Q: What does DFT-r2SCAN give for a Ga atom (bonded to 4 O; 3.89 Å from the defect) at interstitial H (charge -1; as H on metal; nearest metals In at 1.8 Å, In at 2.0 Å, Ga at 2.4 Å, Ga at 3.3 Å and Ga at 3.6 Å) in In-Ga-O in the amorphous phase (In:Ga at. ratio 2:1) (remark: not checked against measurements; a learned potential made the glass; usually not the lowest form at this charge; without the cell's charged background, about 0.2 eV higher per unit of positive charge; with the core hole its sign may differ)?
A: The initial-state Ga 1s core-level shift (CLS) from the mean Ga binding energy in the defect-free film is 0.19 eV and the initial-state Ga 1s core-level binding energy shift relative to the same atom in the defect-free structure is -0.31 eV.

Task: estimate the r2SCAN + T-matrix and Boltzmann transport result for W on Ga's site in wurtzite GaN (space group P63mc) (charge +1, 2 unpaired electrons, no free-carrier scattering, 1e20 defects/cm³, averaged over directions) (remark: this method missed its lab check on dopants that give free carriers; the defect's scattering is probably a little low; leaves out scattering by the defect's spin or reorientation).
Answer: thermal conductivity (lattice part, 200 K) 128 W m-1 K-1, thermal conductivity (lattice part, 400 K) 77.8 W m-1 K-1 and thermal conductivity (lattice part, 600 K) 58.3 W m-1 K-1

Task: estimate the G0W0@ωB97X-D3(BJ)//ωB97X-D3(BJ) result for gaseous V(O)H (name: hydridooxovanadium) (remark: not checked against measurements).
Answer: IE of occupied level 7, numbered from the top with degenerate levels merged 12.5 eV, IE of occupied level 8, numbered from the top with degenerate levels merged 27.2 eV and IE of occupied level 9, numbered from the top with degenerate levels merged 27.8 eV

Task: estimate the HSE06-D3(BJ)//r2SCAN+rVV10 result for the reaction O-H* + Y(EtCp)3 → O-Y(EtCp)2* + EtCpH (first ligand exchange) on hydroxylated bixbyite Y2O3(111) with 3.1 bridging OH/nm² (1.94 nm² cell) (remark: not checked against measurements).
Answer: reaction energy after desorption of the gaseous product, relative to the separated reactants -0.74 eV, energy of the separated products relative to the separated reactants, at the best site found -1.30 eV, pre-desorption reaction energy, from separated reactants to adsorbed products -1.90 eV and energy needed to release the adsorbed product into the gas phase 1.17 eV